Compound, Space group, Theory, Calculated electronic band gap [eV]
CaMg2Cu2, C2/m, HSE12s, 0.0